crystal	symmetry	functional	result
RuPt2	I4/mmm	r2SCAN	average Bader volume per Ru atom 12.9 Å³; average Bader volume per Pt atom 15.6 Å³
RbSr3Cu4Cl12	R32	r²SCAN+U+rVV10	average Bader volume per Rb atom 29.5 Å³; average Bader volume per Sr atom 19.0 Å³; average Bader volume per Cu atom 18.7 Å³; average Bader volume per Cl atom 36.1 Å³
SrCa2PuTe4	P2/m	r²SCAN+rVV10	average Bader volume per Sr atom 19.9 Å³; average Bader volume per Ca atom 14.9 Å³; average Bader volume per Pu atom 25.2 Å³; average Bader volume per Te atom 47.7 Å³
WHBr6	P-1	r²SCAN+U+rVV10	average Bader volume per W atom 13.3 Å³; average Bader volume per H atom 3.5 Å³; average Bader volume per Br atom 33.5 Å³
Sr6TiIr2O12	C2/m	r2SCAN	average Bader volume per Sr atom 16.3 Å³; average Bader volume per Ti atom 6.7 Å³; average Bader volume per Ir atom 11.4 Å³; average Bader volume per O atom 13.4 Å³
Rh5Ga3	Cmmm	r2SCAN	average Bader volume per Rh atom 15.4 Å³; average Bader volume per Ga atom 10.9 Å³
Pd8Pt2Ga	C2/m	r2SCAN	average Bader volume per Pd atom 14.8 Å³; average Bader volume per Pt atom 16.6 Å³; average Bader volume per Ga atom 11.6 Å³
KAgHgCl4	P2_1/m	r²SCAN+rVV10	average Bader volume per K atom 21.4 Å³; average Bader volume per Ag atom 20.9 Å³; average Bader volume per Hg atom 21.2 Å³; average Bader volume per Cl atom 30.1 Å³
NiInGe	F-43m	r2SCAN	average Bader volume per Ni atom 14.2 Å³; average Bader volume per In atom 18.3 Å³; average Bader volume per Ge atom 19.6 Å³
LiBa3Ru2O9	Cmcm	r2SCAN	average Bader volume per Li atom 3.0 Å³; average Bader volume per Ba atom 22.1 Å³; average Bader volume per Ru atom 9.4 Å³; average Bader volume per O atom 13.0 Å³
Ba2Zn3F10	C2/m	r2SCAN	average Bader volume per Ba atom 22.9 Å³; average Bader volume per Zn atom 8.5 Å³; average Bader volume per F atom 13.3 Å³
Hf2TaAu	P4/mmm	r2SCAN	average Bader volume per Hf atom 15.8 Å³; average Bader volume per Ta atom 22.4 Å³; average Bader volume per Au atom 24.6 Å³